First-principles data

LAK on r²SCAN geometries gives an O atom (bonded to 2 In, 1 Ga and 1 Zn at 1.85 to 2.37 Å) in InGaZnO4 (amorphous, low density, 5.24 g/cm³) (defect-free, quenched sample 7) (remark: such values missed their lab check; a learned potential made the glass) a ¹⁷O QCC (C_Q) of 2.63 MHz.
LAK on r²SCAN geometries predicts that an O atom (bonded to 3 In and 1 Zn; to 3 In and 1 Ga without the defect; 1.74 Å from the defect) at an O vacancy (charge +2; the missing O was bonded to 3 In and 1 Zn; nearest metals Zn at 1.9 Å, In at 1.9 Å, In at 2.6 Å, In at 2.9 Å and In at 3.0 Å) in amorphous In-Ga-Zn oxide (In:Ga:Zn = 3:1:2) (remark: such values missed their lab check; a learned potential made the glass) has a ¹⁷O QCC (C_Q) of -1.90 MHz.
LAK on r²SCAN geometries predicts that an O atom (bonded to 1 In and 3 Ga at 1.92 to 2.26 Å) in a-In–Ga–Zn–O with cation ratio In:Ga:Zn = 1:2:1 (defect-free, quenched sample 1) (remark: such values missed their lab check; a learned potential made the glass) has a ¹⁷O QCC (C_Q) of 1.95 MHz.
LAK on r²SCAN geometries gives an O atom (of a hydroxyl; neighbours In at 2.08 Å (which has 5 O), In at 2.13 Å (6 O); H at 0.970 Å; 0.97 Å from the defect) at interstitial H (charge +1; as a hydroxyl; nearest metals In at 2.5 Å, In at 2.7 Å, Ga at 2.7 Å, In at 2.8 Å and In at 2.9 Å) in a-In–Ga–Zn–O with cation ratio In:Ga:Zn = 10:1:1 (remark: such values missed their lab check; a learned potential made the glass; includes a lasting rearrangement of the glass) a ¹⁷O QCC (C_Q) of -5.93 MHz and a quadrupolar asymmetry of 0.71.